Computed values

| formula | space group | system | experiment | theory | remark | result |
|---|---|---|---|---|---|---|
| TaNbP2O10 | #99 | - | - | WC | - | atomic volume 12 Å3/atom |
| NbW3S2Se6 | #156 | Br substitutional on Se (Br_Se) (site 1 of 6), 1/18 substitution | - | rev-vdW-DF2 | - | substitution energy E_sub 0.8 eV |
| (001) RuNi2Si6 surface | #71 | 17.4 Å thick | - | GGA-PBEsol | - | density of states within about 0.2 eV of the Fermi energy 0.337 states/eV per atom |
| NaPt3B | P6/mmm | neutral Na vacancy (14-fold site), 30-atom cell | - | LDA | - | density of states within about 0.4 eV of the Fermi energy 0.303 states/eV per atom |
| RuCoNi2Ge4 | #6 | neutral Co vacancy (V_Co) (site 1 of 2), supercell of 32 atoms | - | GGA-PBEsol | - | mean radial displacement of the defect's first coordination shell (positive outward) -0.025 Å; maximum host-atom displacement 0.223 Å |
| cubic perovskite BaRuO3 | - | - | - | GGA-PBEsol | - | density of states within about 0.4 eV of the Fermi energy 0.641 states/eV per atom; DOS spin polarization near E_F 0.13 %; largest atomic spin magnetic moment 0.768 μ_B |
| rutile (TiO2) | - | (110) surface plane, 6.5 Å thick | bulk TiO2 (rutile, P42/mnm): smallest direct gap = 3.2 eV | LDA | - | computed E_g^dir 2.333 eV |
| CaGe2 | #164 | - | - | GGA-PBE | - | lattice parameter along the a axis 4.071 Å; lattice parameter c 4.954 Å; mass density 4.328 g/cm3; mean NN distance 2.735 Å; shortest interatomic contact 2.574 Å |
| Si3N4 | - | slab cut parallel to the (0001) plane, thickness ~7 Å, As replacing the outermost N atoms | - | HSE06@PBE | - | ionization energy 5.9 eV |
| HfNb2TiC4 | C2/m | (010) surface, 7.9 Å film | - | optB88-vdW | - | vacuum work function 4.0 eV |
| Ti8Si7Ge | #12 | - | - | GGA-PBEsol | - | density of states within about 0.4 eV of the Fermi energy 0.598 states/eV per atom |
| SnO | - | F substitutional on O (F_O) in a sheet, 25% F doping | - | PBE+D3 | - | vacuum work function 2.9 eV |
| (100) GeSiO4 surface | #113 | 6.5 Å thick | - | HSEsol | - | computed E_g^dir 4.900 eV |
| sinoite (Si2N2O) | - | C substitutional on N (C_N), 1/16 substitution | - | GGA-PBE | - | net spin magnetisation per cell 1 μ_B; largest atomic spin magnetic moment 0.389 μ_B |
| (001) MnVO4 surface | #14 | 9.8 Å thick | - | GGA-PBE | - | surface energy σ 0.8 J m⁻² |
| graphite (C) | P63/mmc | sheet, 5 layers | - | LDA | doubtful | cleaving energy 0.2 J m⁻² |
| 15R-ZnS | R3m | (11-20) surface, 3.8 Å film | - | GGA-PBEsol | - | surface energy σ 0.4 J m⁻² |
| YSc2N3 | #12 | - | - | GGA-PBE | - | atomic volume 13 Å3/atom |
| TaWS3Se | - | Br substitutional on Se (Br_Se) in a sheet, 25% Br doping | - | LDA | - | density of states within about 0.4 eV of the Fermi energy 0.388 states/eV per atom |
| Li5Sn2 | R-3m | neutral Li vacancy (next to 4 Li and 4 Sn), 28-atom cell | - | r2SCAN+rVV10 | - | density of states within about 0.4 eV of the Fermi energy 0.172 states/eV per atom |
| (110) BeFeCoSi surface | #216 | 5.6 Å thick | - | LDA | doubtful: it includes the strain energy of another functional's geometry | surface energy σ 3.1 J m⁻² |
| Al2SeS | P-6m2 | - | - | r2SCAN+D3(BJ) | - | computed largest energy gap near the Fermi level 1.589 eV; computed energy separation between the highest filled and lowest empty states 1.589 eV |
| SnPbSi4Ge6 | #21 | - | - | PET-OMAD-S (machine-learned potential) | - | B_0 63 GPa |
| TiPtSi | Pnma | (001) surface, 14.8 Å film | - | PW91 | - | vacuum work function 4.0 eV |
| Mo3Co2Si3 | Cmcm | - | - | RPBE | doubtful: it includes the strain energy of another functional's geometry | formation energy per atom -0.3 eV/atom |
| In3AlGa2Se6 | #8 | - | - | MACE-MPA-0+D3(BJ) (machine-learned potential) | doubtful: it relaxed to a cell whose proportions differ from the given one's by over 8% | formation energy per atom -0.5 eV/atom |
| SnPtS4 | #156 | neutral S-on-Pt antisite (S_Pt), relative to the pure elements, supercell of 24 atoms | - | PET-OMAD-S (machine-learned potential) | doubtful: it includes the strain energy of another functional's geometry | formation energy E_f 2.5 eV |
| (001) α-cristobalite GeO2 surface | #92 | 10.8 Å thick | bulk GeO2 (rutile, P42/mnm): band gap = 4.68 eV | GGA-PBE | - | computed E_g 2.2 eV |
| TiCo2Al | #123 | neutral Al-on-Ti antisite (Al_Ti), supercell of 32 atoms | - | GGA-PBEsol | - | density of states within about 0.4 eV of the Fermi energy 0.666 states/eV per atom |
| W2S3Se | #6 | free-standing 2D crystal, 2 layers thick | - | PBE+D3(BJ) | doubtful | ionization energy 4.8 eV |
| NbOI2 | #5 | - | - | r2SCAN+D3(BJ) | - | atomic volume 27 Å3/atom |
| (11-20) WSiC2 surface | #156 | 6.2 Å thick | - | GGA-PBEsol | doubtful: the gap is so narrow that the bands may be crossed or inverted | computed E_g 0.0 eV |